First-principles data

Pca2₁ Hf0.5Zr0.5O2 with 6.25% La on cation sites, compensated by vacancies on 1.56% of O sites, (001)-oriented film at +3% biaxial strain, single Hf15Zr15La2O63 special quasirandom structure, lowest unconstrained polarization-switching path found for 32 formula units / LDA (remark: not checked against measurements) / barrier height for polarization switching: 34.2 meV per formula unit
ZrO2 (polar orthorhombic, No. 29) doped with La and Nb on 3.12% and 3.12% of the cation sites respectively, σ = 0, Zr30LaNbO64 SQS (one configuration), homogeneous P reversal through Pbcm, O anions traversing the metal planes / PBEsol (remark: not checked against measurements) / barrier height for polarization switching: 128.9 meV per formula unit / energy of the switched state relative to the initial state, with the dopant sites unchanged: 0.4 meV per formula unit / half the switched polarization along c: 66.7 μC/cm2
polar orthorhombic (Pca21) Hf0.5Zr0.5O2 with In on 12.5% of the cation sites and compensating vacancies on 3.12% of the O sites, stress-free, one quasi-random Hf14Zr14In4O62 cell, uniform polarization reversal with the polar and spacer layers swapping roles / r2SCAN (remark: not checked against measurements) / barrier height for polarization switching: 41.8 meV per formula unit / energy of the switched state relative to the initial state, with the dopant sites unchanged: 29.9 meV per formula unit / half the switched polarization along c: 40.4 μC/cm2
Ta,N-codoped polar orthorhombic Hf0.5Zr0.5O2 (Pca2₁) with Ta on 6.25% of cation sites and N on 3.12% of anion sites, σ = 0, Hf15Zr15Ta2O62N2 SQS (one configuration), homogeneous P reversal through Pbcm, O anions traversing the metal planes / PBEsol (remark: not checked against measurements) / barrier height for polarization switching: 151.4 meV per formula unit / energy of the switched state relative to the initial state, with the dopant sites unchanged: 6.0 meV per formula unit / half the switched polarization along c: 66.9 μC/cm2